Relaxed structures from a DFT study of interstitial H near the interface of amorphous La2O3 on amorphous SiO2

They can include metastable forms and reference structures, such as a clean host or a free molecule. Learned potentials proposed many of the starting structures, and made any amorphous part.

A periodic cell (HLa36O124Si35, charge +1), relaxed in r2SCAN:
196
Lattice="11 0 0 0 11 0 0 0 26.0342" pbc="T T T"
La 4.677 10.335 0.006
Si 1.195 3.908 0.075
O 5.527 8.001 0.129
La 1.141 0.853 0.442
O 0.931 8.146 0.397
O 7.097 0.082 0.625
La 8.469 3.143 0.819
O 2.589 3.401 0.797
O 9.657 0.568 0.976
O 10.947 3.337 0.968
La 10.248 6.461 0.953
O 2.853 10.479 1.102
La 2.824 6.898 1.32
O 6.043 3.289 1.485
O 8.611 5.105 2.194
La 7.133 8.582 2.239
O 5.214 10.007 2.352
O 0.812 5.747 2.724
O 9.653 8.239 2.675
O 1.117 0.794 2.784
O 4.235 5.612 2.756
La 6.203 1.045 3.029
La 2.743 3.793 3.195
La 6.546 4.775 3.324
La 10.082 10.703 3.307
O 7.989 2.67 3.403
O 2.686 8.089 3.364
La 2.892 10.5 3.489
O 4.022 1.92 3.628
O 7.772 10.214 3.813
La 10.185 3.917 3.904
O 6.579 7.196 3.97
La 0.389 7.466 4.285
O 9.991 1.508 4.861
O 1.222 3.373 4.919
La 4.178 6.989 4.866
O 0.625 9.795 4.888
O 5.905 0.924 5.372
O 3.679 4.728 5.38
O 10.276 5.578 5.503
O 6.545 3.829 5.667
La 7.54 8.737 5.789
La 8.016 1.715 5.952
La 4.354 2.43 5.967
La 0.915 1.28 6.074
O 2.036 7.257 6.088
O 3.013 0.069 6.191
H 6.463 4.449 6.43
O 5.413 8.317 6.561
La 1.656 5.01 6.781
La 1.599 9.258 7.247
O 7.638 10.675 7.216
O 9.1 8.111 7.378
O 8.972 3.21 7.545
La 9.049 5.766 7.682
La 5.164 10.455 7.722
O 1.699 2.789 7.786
O 0.046 10.984 7.888
O 5.179 1.982 8.191
O 6.663 5.304 8.152
O 0.138 5.39 8.591
O 3.308 9.344 8.706
O 3.142 5.388 8.829
La 9.156 10.085 8.889
La 5.086 6.906 9.008
La 7.142 3.181 9.116
La 10.662 2.961 9.295
O 6.148 9.086 9.448
La 3.332 2.951 9.462
O 8.948 1.431 9.949
O 8.837 4.531 10.13
La 1.451 6.149 10.451
O 0.642 8.546 10.56
O 1.333 3.725 10.75
O 2.702 1.216 10.913
La 2.729 9.777 10.932
O 6.316 6.575 11.145
O 3.517 7.407 11.134
O 8.708 9.856 11.293
O 6.621 2.526 11.427
O 4.24 3.858 11.578
La 6.574 8.866 11.652
La 8.598 1.18 12.144
La 8.191 5.374 12.114
O 4.926 10.513 12.295
Si 5.514 3.212 12.381
La 2.119 2.626 12.618
O 10.746 6.292 12.591
La 10.394 8.786 12.579
La 4.423 6.146 12.829
O 0.111 1.495 12.951
O 1.618 9.672 13.111
O 8.909 3.358 13.225
O 6.138 4.453 13.198
O 2.04 5.124 13.18
O 4.785 2.051 13.313
O 8.289 7.695 13.336
Si 4.848 0.433 13.599
Si 0.646 5.671 13.795
O 5.794 7.761 13.911
O 9.608 10.717 13.952
O 3.441 0.201 14.387
Si 10.694 0.82 14.386
O 6.192 0.219 14.519
Si 2.143 10.222 14.521
O 10.811 4.534 14.626
Si 7.252 7.78 14.598
Si 9.53 3.505 14.701
O 1.007 6.888 14.874
O 0.984 0.173 15.176
O 10.056 2.066 15.259
O 3.576 6.387 15.424
O 2.582 8.938 15.422
O 7.469 9.129 15.488
O 7.558 6.554 15.619
O 8.353 4.071 15.689
Si 2.272 7.39 15.746
Si 6.761 10.514 15.88
O 5.699 4.808 16.16
Si 7.313 5.139 16.333
O 7.819 0.478 16.638
Si 4.283 5.439 16.604
O 5.5 10.277 16.874
O 3.163 4.314 16.958
O 2.098 7.303 17.357
O 0.954 2.95 17.723
O 7.639 5.205 17.934
O 4.507 6.423 17.872
Si 8.275 1.204 18.001
O 9.882 1.382 18.094
O 7.555 2.644 18.177
Si 2.365 3.593 18.175
Si 3.347 7.442 18.402
Si 5.155 9.925 18.408
O 3.889 8.943 18.455
O 3.343 2.424 18.695
Si 10.744 2.588 18.747
O 9.753 3.862 18.947
Si 8.135 3.989 18.883
O 6.454 9.21 19.106
O 4.766 0.27 19.224
O 7.834 0.386 19.313
O 1.93 4.634 19.35
Si 3.705 1.321 19.813
O 2.904 6.99 19.866
Si 7.506 10.011 20.047
O 0.349 2.175 20.203
O 2.382 0.527 20.314
O 7.577 4.13 20.399
O 8.903 9.273 20.396
Si 2.483 5.583 20.531
Si 1.041 1.012 21.102
O 4.353 2.153 21.055
O 3.776 4.812 21.108
O 0.132 8.207 21.299
O 10.968 10.821 21.252
O 6.697 10.343 21.407
Si 10.127 9.461 21.454
O 1.45 5.984 21.725
Si 4.338 3.534 21.894
Si 7.405 3.892 21.979
O 2.673 8.261 22.203
Si 1.215 7.508 22.273
O 5.826 3.897 22.381
O 1.542 1.575 22.54
O 7.976 2.441 22.485
O 8.117 5.083 22.805
O 9.465 9.475 22.93
Si 6.154 10.267 22.888
O 4.598 9.845 23.07
O 3.434 3.334 23.237
Si 3.743 8.488 23.364
O 6.236 0.719 23.602
O 4.808 7.307 23.618
Si 2.339 2.221 23.794
O 0.75 7.696 23.813
O 7.002 9.195 23.757
Si 7.472 1.766 23.879
Si 8.555 8.822 24.068
O 8.753 7.237 24.196
Si 8.152 5.718 24.293
O 8.657 0.918 24.619
O 1.202 3.005 24.693
O 3.204 1.332 24.828
O 2.952 8.714 24.792
O 0.758 10.263 24.811
O 6.959 2.868 24.91
O 6.628 5.857 24.872
Si 1.243 8.774 24.985
Si 5.317 6.795 25.1
O 9.043 4.96 25.37
O 8.855 9.42 25.559
La 4.777 3.528 25.676
O 4.213 5.772 25.67
O 1.19 5.487 25.945
Si 8.562 10.988 25.985

A periodic cell (HLa36O124Si35, charge +1), relaxed in r2SCAN:
196
Lattice="11 0 0 0 11 0 0 0 26.0342" pbc="T T T"
O 4.602 5.762 0.027
La 4.911 10.459 0.026
Si 1.383 3.88 0.051
O 5.744 8.101 0.259
O 0.946 8.186 0.346
La 1.357 0.855 0.47
O 7.42 10.849 0.541
La 8.745 2.96 0.739
O 9.984 0.429 0.799
O 2.76 3.34 0.799
O 0.145 3.309 0.929
La 10.358 6.4 0.865
O 3.048 10.456 1.106
La 2.831 7.019 1.341
O 6.107 3.25 1.496
O 8.807 4.97 2.153
La 7.266 8.995 2.386
O 5.42 10.562 2.428
O 0.946 6.078 2.55
O 9.548 8.342 2.628
La 6.482 5.316 2.687
O 8.627 2.033 2.834
O 4.112 5.707 2.909
O 1.33 0.907 2.952
La 10.082 0.017 3.274
La 2.715 3.778 3.285
La 6.369 1.561 3.384
O 2.759 8.279 3.367
La 3.198 10.61 3.475
O 6.433 7.508 3.945
O 4.023 2.108 4.064
La 9.646 3.904 4.184
La 0.282 7.58 4.171
O 7.977 10.272 4.354
O 6.907 4.026 4.459
O 0.986 3.64 4.836
La 4.064 7.053 4.867
O 10.127 1.625 5.043
O 0.381 9.841 4.958
O 3.565 4.871 5.541
O 9.979 5.825 5.58
La 1.282 1.442 5.728
O 6.342 1.424 5.754
La 7.763 8.473 5.902
O 1.881 7.319 6.039
O 3.094 10.64 6.146
La 5.343 3.469 6.152
La 8.463 0.997 6.44
La 1.453 5.092 6.726
O 5.683 7.441 6.883
H 5.95 6.496 7.078
La 1.384 9.326 7.113
O 7.377 10.161 7.441
O 1.629 2.754 7.639
O 8.803 3.102 7.585
O 9.219 8.007 7.698
O 10.696 0.261 7.822
La 8.853 5.638 7.776
La 4.994 10.616 7.773
O 6.314 4.909 7.883
O 5.081 1.933 8.343
O 10.921 5.145 8.575
O 3.076 9.149 8.661
O 2.85 5.397 8.89
La 10.669 2.61 9.049
La 4.603 7.047 9.226
La 9.32 9.843 9.181
La 3.225 2.988 9.348
La 7.066 3.056 9.26
O 5.536 9.234 9.718
O 8.854 1.38 10.011
O 8.44 4.744 10.13
La 1.126 5.956 10.451
O 0.208 8.863 10.543
O 2.499 1.17 10.723
O 1.138 3.628 10.683
La 2.551 9.783 10.881
O 5.983 6.666 11.218
O 3.111 7.328 11.175
O 8.508 9.854 11.439
O 4.117 3.801 11.525
O 6.509 2.454 11.568
La 6.344 8.952 11.775
La 8.52 1.198 12.228
La 7.957 5.414 12.177
Si 5.346 3.187 12.414
O 4.642 10.514 12.421
La 1.979 2.56 12.515
O 10.607 6.296 12.626
La 10.242 8.806 12.709
La 4.213 6.138 12.854
O 0.009 1.469 13.037
O 1.509 9.739 13.129
O 8.82 3.407 13.239
O 5.933 4.455 13.218
O 1.866 5.042 13.152
O 4.57 2.067 13.358
O 8.133 7.655 13.379
Si 4.662 0.461 13.703
Si 0.519 5.652 13.813
O 5.636 7.727 13.976
O 9.465 10.733 14.037
O 3.286 0.255 14.545
O 6.064 0.265 14.547
Si 10.573 0.816 14.475
Si 7.102 7.764 14.644
Si 2.016 10.232 14.571
Si 9.42 3.529 14.728
O 10.691 4.559 14.696
O 0.933 6.876 14.867
O 0.823 0.114 15.27
O 9.927 2.087 15.301
O 3.478 6.361 15.426
O 2.49 8.919 15.41
O 7.356 9.151 15.455
O 8.232 4.088 15.696
O 7.431 6.581 15.706
Si 2.189 7.379 15.755
Si 6.67 10.534 15.887
O 5.617 4.784 16.185
Si 7.215 5.142 16.383
Si 4.203 5.427 16.608
O 7.758 0.459 16.653
O 5.42 10.269 16.881
O 3.087 4.31 16.962
O 2.039 7.321 17.369
O 0.941 2.908 17.737
O 4.447 6.426 17.857
Si 8.25 1.167 18.018
O 7.574 5.173 17.974
O 9.86 1.35 18.102
O 7.527 2.604 18.194
Si 2.357 3.538 18.185
Si 3.295 7.441 18.41
Si 5.16 9.888 18.425
O 3.875 8.926 18.505
O 3.384 2.375 18.624
Si 10.725 2.557 18.757
O 9.729 3.833 18.934
Si 8.107 3.95 18.895
O 6.495 9.156 19.034
O 4.824 0.235 19.26
O 7.837 0.335 19.33
O 1.961 4.538 19.407
Si 3.751 1.311 19.781
O 2.842 6.953 19.855
Si 7.582 9.903 19.991
O 0.352 2.169 20.211
O 9.026 9.195 20.236
O 2.419 0.532 20.265
O 7.565 4.076 20.412
Si 2.509 5.538 20.55
O 4.389 2.175 21.002
Si 1.086 1 21.071
O 3.859 4.84 21.099
O 0.326 8.2 21.213
O 0.028 10.794 21.152
Si 10.245 9.4 21.311
O 6.809 10.115 21.392
O 1.491 5.929 21.761
Si 4.385 3.535 21.871
Si 7.433 3.81 21.991
Si 1.335 7.483 22.263
O 2.863 8.091 22.265
O 8.012 2.353 22.448
O 5.862 3.841 22.421
O 1.617 1.525 22.514
O 8.148 4.993 22.808
O 9.549 9.403 22.762
Si 6.313 10.066 22.893
O 4.761 9.675 23.135
O 3.469 3.329 23.196
Si 3.876 8.349 23.476
O 6.405 0.527 23.586
O 7.178 8.995 23.741
Si 7.588 1.634 23.85
Si 2.442 2.161 23.758
O 4.911 7.166 23.836
O 0.82 7.771 23.768
Si 8.764 8.685 23.947
O 9.021 7.111 24.031
Si 8.338 5.651 24.268
O 8.842 0.842 24.531
O 1.342 2.934 24.693
O 3.375 1.301 24.768
O 0.977 10.338 24.761
O 7.031 2.696 24.901
O 3.047 8.648 24.856
O 6.904 5.938 25.013
Si 1.339 8.818 24.958
O 9.255 4.857 25.285
Si 5.562 6.82 25.309
O 9.187 9.296 25.384
La 4.897 3.486 25.638
O 1.401 5.455 25.879
Si 8.861 10.836 25.852

A periodic cell (HLa36O124Si35, net moment 1 μB), relaxed in r2SCAN:
196
Lattice="11 0 0 0 11 0 0 0 26.0342" pbc="T T T"
La 4.884 10.453 0.008
Si 1.393 3.916 0.078
O 5.736 8.002 0.282
O 0.997 8.163 0.402
La 1.399 0.798 0.469
La 8.744 3.113 0.707
O 7.472 10.901 0.728
O 10.024 0.477 0.789
O 2.735 3.299 0.801
La 10.473 6.378 0.904
O 0.141 3.489 1.032
O 3.028 10.303 1.088
La 2.994 7.092 1.365
O 6.382 3.471 1.535
O 8.824 5.142 2.189
La 7.27 8.851 2.322
O 5.42 10.284 2.442
O 1.04 5.94 2.67
O 8.728 2.162 2.783
O 9.629 8.518 2.782
O 1.252 0.706 2.864
La 6.439 1.399 2.937
O 4.266 5.735 2.875
La 6.669 5.174 3.126
La 2.771 3.89 3.185
La 10.053 0.011 3.276
O 2.758 8.257 3.472
La 3.222 10.646 3.458
O 4.201 2.094 3.602
La 10.147 3.892 3.984
O 6.525 7.446 4.01
La 0.438 7.623 4.22
O 7.814 10.467 4.309
O 1.337 3.334 4.917
O 10.128 1.65 5.031
La 4.12 7.069 4.986
O 7.987 4.678 5.123
O 6.593 2.394 5.158
O 0.425 9.81 5.311
H 7.459 3.877 5.351
O 3.737 4.812 5.503
O 10.56 5.722 5.519
O 3.505 0.39 5.876
La 4.491 2.594 5.918
La 7.472 8.704 5.922
La 1.097 1.112 6.112
O 1.98 7.301 6.235
La 8.305 1.274 6.271
La 1.587 4.966 6.741
O 5.309 8.228 6.797
La 8.929 5.634 7.377
O 9.206 8.129 7.44
La 0.736 8.83 7.461
O 7.269 10.473 7.458
O 8.764 3.199 7.613
O 10.42 0.404 7.792
O 1.572 2.697 7.818
La 4.712 10.375 7.766
O 5.048 1.929 8.188
O 6.559 5.302 8.262
O 10.956 5.319 8.505
O 2.462 9.911 8.453
O 2.987 5.258 8.896
La 4.87 6.724 8.997
La 6.97 3.197 9.145
La 9.045 10.098 9.088
La 10.491 2.79 9.201
La 3.187 2.834 9.456
O 4.988 9.104 9.77
O 8.725 1.367 10.01
O 8.702 4.392 10.283
O 0.115 8.799 10.313
La 1.178 5.93 10.45
O 1.131 3.619 10.735
La 2.601 9.757 10.78
O 2.564 1.153 10.961
O 6.035 6.576 11.14
O 3.053 7.277 11.152
O 8.326 9.851 11.341
O 6.369 2.51 11.456
O 4.002 3.838 11.608
La 6.23 8.848 11.705
La 7.981 5.352 12.111
La 8.325 1.21 12.186
Si 5.281 3.214 12.413
O 4.727 10.526 12.4
La 10.169 8.815 12.501
La 1.918 2.56 12.624
O 10.6 6.328 12.608
La 4.155 6.119 12.806
O 10.883 1.468 12.936
O 1.438 9.681 13.012
O 5.909 4.467 13.205
O 1.833 5.055 13.192
O 8.672 3.349 13.269
O 8.113 7.67 13.326
O 4.571 2.075 13.384
Si 4.638 0.462 13.682
Si 0.467 5.659 13.813
O 5.617 7.72 13.912
O 9.368 10.701 13.933
O 3.204 0.231 14.422
Si 10.475 0.785 14.364
Si 1.938 10.195 14.446
O 5.984 0.271 14.61
O 10.608 4.527 14.621
Si 7.084 7.758 14.588
Si 9.345 3.487 14.717
O 0.86 6.83 14.927
O 0.748 0.088 15.134
O 9.879 2.042 15.256
O 2.424 8.908 15.32
O 3.441 6.374 15.417
O 7.294 9.128 15.446
O 7.412 6.559 15.643
O 8.205 4.058 15.735
Si 2.14 7.381 15.739
Si 6.624 10.51 15.905
O 5.579 4.799 16.178
Si 7.183 5.142 16.364
Si 4.171 5.453 16.6
O 7.727 0.434 16.655
O 5.401 10.243 16.934
O 3.06 4.337 16.979
O 2.019 7.378 17.357
O 0.922 2.923 17.724
O 4.418 6.461 17.843
Si 8.224 1.168 18.002
O 7.524 5.181 17.964
O 9.833 1.368 18.063
O 7.493 2.601 18.188
Si 2.337 3.545 18.192
Si 3.262 7.461 18.413
Si 5.133 9.895 18.483
O 3.362 2.375 18.617
O 3.845 8.94 18.568
Si 10.69 2.574 18.726
O 9.696 3.853 18.885
Si 8.072 3.957 18.877
O 6.461 9.17 19.115
O 4.793 0.252 19.3
O 7.839 0.339 19.324
O 1.941 4.518 19.434
Si 3.72 1.339 19.805
O 2.788 6.944 19.841
Si 7.561 9.94 20.039
O 0.292 2.184 20.185
O 2.381 0.576 20.293
O 8.989 9.213 20.309
O 7.562 4.072 20.405
Si 2.472 5.541 20.566
O 4.351 2.218 21.014
Si 1.036 1.047 21.079
O 3.827 4.872 21.136
O 0 10.822 21.167
O 0.277 8.225 21.288
Si 10.212 9.438 21.38
O 6.798 10.223 21.43
O 1.435 5.929 21.758
Si 4.361 3.566 21.908
Si 7.429 3.81 21.989
Si 1.296 7.471 22.303
O 2.827 8.071 22.273
O 7.993 2.34 22.44
O 5.857 3.861 22.407
O 1.527 1.627 22.508
O 8.18 4.975 22.801
O 9.522 9.501 22.83
Si 6.245 10.159 22.912
O 4.701 9.713 23.088
O 3.449 3.349 23.231
Si 3.87 8.353 23.459
O 6.304 0.623 23.61
Si 2.377 2.209 23.771
O 4.957 7.217 23.793
O 0.799 7.71 23.821
O 7.123 9.136 23.801
Si 7.556 1.663 23.863
O 8.912 7.189 23.931
Si 8.698 8.766 23.983
Si 8.328 5.702 24.239
O 8.755 0.808 24.558
O 3.258 1.268 24.73
O 1.278 2.985 24.721
O 3.042 8.612 24.843
O 0.939 10.276 24.77
O 7.085 2.785 24.884
O 6.883 5.898 24.968
Si 1.345 8.774 24.99
O 9.316 4.996 25.263
Si 5.536 6.762 25.279
O 9.114 9.304 25.457
La 4.936 3.389 25.761
O 1.478 5.493 25.92
O 4.496 5.722 25.925
Si 8.854 10.869 25.923

A periodic cell (HLa36O124Si35, charge +2, net moment 1 μB), relaxed in HSE06:
196
Lattice="11 0 0 0 11 0 0 0 26.0342" pbc="T T T"
La 4.912 10.436 0.029
Si 1.332 3.858 0.068
O 5.686 8.088 0.296
O 0.939 8.158 0.314
La 1.315 0.838 0.446
O 7.393 10.781 0.581
O 9.946 0.416 0.84
La 8.703 2.952 0.755
O 2.707 3.354 0.837
La 10.326 6.409 0.824
O 0.091 3.259 0.918
O 3.057 10.504 1.102
La 2.775 6.986 1.327
O 6.043 3.279 1.579
O 8.787 4.993 2.164
La 7.222 9.018 2.482
O 5.416 10.58 2.485
O 0.859 6.125 2.552
La 6.496 5.306 2.745
O 9.51 8.474 2.7
O 1.252 0.842 2.922
O 8.571 2.03 2.853
O 4.115 5.717 2.894
La 10.043 0.028 3.285
La 2.789 3.781 3.282
O 2.719 8.279 3.344
La 6.31 1.592 3.44
La 3.152 10.624 3.416
O 3.967 2.039 4.005
La 9.727 3.925 4.123
O 6.402 7.5 4.064
La 0.22 7.605 4.176
O 6.922 4.018 4.521
O 7.912 10.293 4.477
O 1.042 3.665 4.792
La 4.008 7.09 4.814
O 10.118 1.687 5.034
O 0.409 9.856 5.016
O 3.616 4.899 5.576
O 10.075 5.756 5.617
La 1.275 1.502 5.691
O 6.208 1.409 5.882
La 7.478 8.596 6.043
O 1.843 7.369 6.051
O 3.044 10.792 6.182
La 5.427 3.644 6.259
La 8.458 1.071 6.427
La 1.45 5.111 6.703
O 5.162 8.233 6.811
La 1.422 9.404 7.045
H 4.363 8.524 7.306
La 5.039 10.951 7.536
O 1.582 2.777 7.623
O 8.726 3.123 7.616
O 7.367 10.351 7.598
O 8.95 8 7.717
O 10.661 0.278 7.787
La 8.885 5.657 7.772
O 6.275 5.037 8.031
O 5.088 2.134 8.339
O 10.949 5.186 8.573
O 3.26 9.066 8.569
O 2.904 5.349 8.871
La 10.647 2.651 9.039
La 4.706 6.794 9.184
La 9.357 9.884 9.159
La 3.17 2.961 9.345
La 7.088 3.104 9.336
O 5.045 9.29 9.785
O 8.91 1.408 10.043
O 8.483 4.753 10.164
La 1.175 5.93 10.464
O 0.242 8.873 10.48
O 2.541 1.107 10.722
O 1.149 3.597 10.666
La 2.695 9.754 10.878
O 3.157 7.206 11.142
O 6.046 6.68 11.158
O 8.455 9.822 11.367
O 4.146 3.771 11.486
O 6.518 2.386 11.573
La 6.343 8.897 11.756
La 8.541 1.189 12.226
La 8.015 5.416 12.204
Si 5.36 3.153 12.39
La 1.997 2.521 12.498
O 4.72 10.479 12.453
O 10.65 6.3 12.616
La 10.277 8.807 12.626
La 4.23 6.093 12.853
O 0.044 1.464 13.022
O 1.89 5.015 13.12
O 1.558 9.706 13.07
O 8.826 3.39 13.225
O 5.957 4.44 13.153
O 4.57 2.052 13.341
O 8.159 7.685 13.343
Si 4.688 0.453 13.719
Si 0.552 5.627 13.799
O 5.684 7.725 13.89
O 9.505 10.703 13.958
Si 10.596 0.786 14.441
O 3.287 0.235 14.508
Si 2.035 10.191 14.528
O 6.064 0.295 14.593
O 10.717 4.52 14.648
Si 7.129 7.773 14.614
Si 9.439 3.502 14.71
O 0.97 6.824 14.867
O 0.832 0.056 15.223
O 9.929 2.047 15.262
O 3.515 6.334 15.412
O 2.515 8.879 15.354
O 7.338 9.156 15.434
O 8.268 4.091 15.675
O 7.448 6.57 15.652
Si 2.222 7.348 15.743
Si 6.676 10.538 15.913
O 5.652 4.782 16.176
Si 7.25 5.141 16.37
Si 4.233 5.407 16.61
O 7.778 0.446 16.67
O 5.436 10.267 16.907
O 3.124 4.285 16.96
O 2.073 7.314 17.35
O 0.96 2.891 17.737
O 4.468 6.414 17.847
Si 8.266 1.169 18.032
O 7.615 5.174 17.957
O 9.874 1.351 18.11
O 7.554 2.611 18.2
Si 2.377 3.522 18.181
Si 3.319 7.428 18.403
Si 5.168 9.882 18.449
O 3.896 8.909 18.505
O 3.392 2.357 18.631
Si 10.745 2.554 18.761
O 9.758 3.836 18.925
Si 8.141 3.956 18.896
O 6.505 9.157 19.053
O 4.816 0.219 19.285
O 7.84 0.341 19.338
O 1.974 4.532 19.388
Si 3.745 1.299 19.796
O 2.858 6.938 19.841
Si 7.593 9.909 19.999
O 0.358 2.168 20.218
O 9.039 9.21 20.234
O 2.411 0.528 20.282
O 7.617 4.08 20.42
Si 2.507 5.53 20.536
O 4.371 2.168 21.016
Si 1.085 1.005 21.089
O 3.839 4.827 21.109
O 0.344 8.22 21.193
O 0.021 10.809 21.193
Si 10.252 9.404 21.313
O 6.824 10.117 21.401
O 1.485 5.937 21.735
Si 4.381 3.53 21.874
Si 7.438 3.83 21.996
Si 1.345 7.489 22.234
O 2.874 8.091 22.25
O 5.864 3.846 22.388
O 1.624 1.538 22.527
O 8.011 2.391 22.513
O 8.113 5.028 22.828
O 9.549 9.362 22.758
Si 6.317 10.07 22.894
O 4.764 9.683 23.137
O 3.49 3.327 23.22
Si 3.876 8.358 23.463
O 6.404 0.526 23.593
O 0.831 7.768 23.741
Si 2.447 2.172 23.769
O 4.912 7.186 23.84
O 7.177 9.003 23.751
Si 7.553 1.652 23.889
Si 8.758 8.684 23.956
O 9.003 7.112 24.105
Si 8.294 5.659 24.297
O 8.798 0.879 24.607
O 1.34 2.938 24.703
O 3.364 1.322 24.798
O 3.042 8.658 24.84
O 0.967 10.325 24.771
Si 1.337 8.807 24.934
O 6.958 2.678 24.957
O 6.867 5.945 25.052
O 9.197 4.847 25.314
Si 5.519 6.823 25.322
O 9.192 9.314 25.378
La 4.846 3.489 25.687
O 1.323 5.434 25.917
Si 8.829 10.823 25.887
O 4.529 5.761 26.025

A periodic cell (HLa36O124Si35, charge +1), relaxed in HSE06:
196
Lattice="11 0 0 0 11 0 0 0 26.0342" pbc="T T T"
La 4.872 10.408 0.006
Si 1.428 3.868 0.082
O 5.74 8.107 0.211
O 1.019 8.11 0.381
La 1.342 0.776 0.458
O 7.386 0.006 0.672
La 8.723 3.079 0.718
O 9.965 0.474 0.836
O 2.784 3.297 0.821
La 10.506 6.295 0.852
O 0.152 3.448 0.999
O 3.044 10.39 1.086
La 2.953 7.054 1.419
O 6.294 3.404 1.532
O 8.823 5.112 2.157
La 7.297 8.928 2.375
O 5.408 10.394 2.381
O 1.064 5.972 2.631
O 1.25 0.684 2.84
O 8.707 2.186 2.8
O 9.613 8.569 2.836
O 4.271 5.706 2.886
La 6.487 1.404 3.077
La 6.681 5.225 3.086
La 2.788 3.864 3.232
La 10.082 10.998 3.322
O 2.788 8.259 3.474
La 3.207 10.656 3.465
O 4.22 2.077 3.608
La 10.102 3.864 4.018
O 6.52 7.462 3.956
La 0.421 7.608 4.217
O 7.771 10.457 4.27
O 1.29 3.338 4.903
La 4.09 7.042 5.005
O 10.099 1.638 5.051
O 7.9 4.659 5.078
O 6.599 2.305 5.254
H 7.412 3.846 5.335
O 0.448 9.808 5.264
O 3.696 4.774 5.497
O 10.518 5.704 5.504
O 3.469 0.414 5.885
La 4.491 2.569 5.955
La 7.435 8.708 5.95
La 1.078 1.131 6.13
O 1.935 7.283 6.191
La 8.341 1.249 6.379
La 1.553 4.962 6.746
O 5.277 8.241 6.757
La 8.918 5.639 7.371
O 9.177 8.107 7.408
La 0.727 8.862 7.428
O 7.25 10.444 7.467
O 8.746 3.21 7.623
O 10.422 0.311 7.732
O 1.524 2.706 7.816
La 4.693 10.353 7.785
O 5.017 1.939 8.202
O 6.56 5.317 8.286
O 10.922 5.311 8.508
O 2.462 9.861 8.452
O 2.966 5.264 8.878
La 4.851 6.715 9.056
La 9.059 10.063 9.122
La 10.467 2.848 9.237
La 6.952 3.225 9.155
La 3.153 2.824 9.451
O 4.977 9.091 9.768
O 8.762 1.342 9.975
O 8.681 4.347 10.318
O 0.052 8.857 10.295
La 1.199 5.92 10.458
O 1.134 3.626 10.728
La 2.583 9.76 10.786
O 2.547 1.142 10.934
O 3.054 7.25 11.143
O 6.023 6.578 11.152
O 8.296 9.853 11.338
O 6.368 2.473 11.443
O 4.011 3.819 11.569
La 6.219 8.851 11.716
La 7.963 5.345 12.132
La 8.356 1.231 12.153
Si 5.276 3.186 12.384
O 4.705 10.496 12.419
La 10.147 8.821 12.5
La 1.931 2.559 12.613
O 10.628 6.349 12.6
La 4.166 6.103 12.813
O 10.913 1.501 12.947
O 1.414 9.672 12.998
O 5.901 4.443 13.169
O 1.843 5.051 13.172
O 8.666 3.349 13.264
O 8.114 7.657 13.319
O 4.547 2.059 13.354
Si 4.612 0.452 13.686
Si 0.483 5.659 13.802
O 5.628 7.698 13.897
O 9.37 10.733 13.875
O 3.164 0.236 14.401
Si 10.476 0.797 14.352
Si 1.914 10.182 14.435
O 5.939 0.281 14.632
O 10.618 4.519 14.586
Si 7.088 7.761 14.583
Si 9.351 3.491 14.705
O 0.878 6.802 14.935
O 0.719 0.059 15.127
O 9.875 2.046 15.247
O 2.417 8.893 15.293
O 3.454 6.366 15.422
O 7.292 9.154 15.402
O 8.222 4.089 15.715
O 7.42 6.584 15.657
Si 2.152 7.372 15.74
Si 6.62 10.521 15.903
O 5.605 4.815 16.189
Si 7.207 5.161 16.371
O 7.728 0.452 16.637
Si 4.188 5.449 16.607
O 3.088 4.321 16.979
O 5.429 10.219 16.952
O 2.037 7.387 17.355
O 0.954 2.887 17.74
O 4.424 6.454 17.849
Si 8.245 1.171 17.986
O 7.574 5.186 17.963
O 9.853 1.359 18.071
O 7.531 2.609 18.192
Si 2.36 3.533 18.191
Si 3.274 7.457 18.416
Si 5.151 9.88 18.497
O 3.394 2.381 18.637
O 3.862 8.93 18.583
Si 10.72 2.552 18.743
O 9.738 3.838 18.9
Si 8.118 3.961 18.875
O 6.471 9.153 19.138
O 4.811 0.243 19.302
O 7.849 0.325 19.289
O 1.945 4.516 19.417
Si 3.745 1.329 19.808
O 2.8 6.932 19.84
Si 7.577 9.944 20.029
O 0.316 2.162 20.209
O 2.407 0.568 20.294
O 9.005 9.232 20.325
O 7.608 4.094 20.404
Si 2.468 5.53 20.553
O 4.373 2.199 21.028
Si 1.074 1.032 21.097
O 3.796 4.841 21.151
O 0.036 10.814 21.214
O 0.274 8.218 21.286
Si 10.226 9.44 21.391
O 6.819 10.267 21.414
O 1.442 5.932 21.75
Si 4.378 3.552 21.904
Si 7.44 3.861 21.981
O 2.826 8.1 22.247
Si 1.308 7.472 22.281
O 5.867 3.904 22.378
O 1.608 1.584 22.53
O 7.992 2.406 22.482
O 8.158 5.046 22.798
O 9.546 9.479 22.849
Si 6.268 10.16 22.886
O 4.718 9.734 23.067
O 3.52 3.312 23.266
Si 3.87 8.386 23.42
O 6.348 0.6 23.622
O 7.126 9.091 23.737
Si 2.454 2.163 23.794
O 4.948 7.24 23.754
O 0.838 7.699 23.81
Si 7.536 1.701 23.876
Si 8.697 8.775 23.997
O 8.944 7.201 24.059
Si 8.312 5.717 24.257
O 8.773 0.916 24.594
O 1.342 2.922 24.74
O 3.332 1.248 24.787
O 3.068 8.655 24.822
O 0.93 10.248 24.806
O 6.987 2.774 24.915
O 6.854 5.926 24.974
Si 1.366 8.751 24.983
Si 5.537 6.851 25.24
O 9.259 4.947 25.268
O 9.042 9.374 25.462
La 4.938 3.592 25.751
O 1.498 5.439 25.903
O 4.503 5.829 25.927
Si 8.799 10.93 25.925
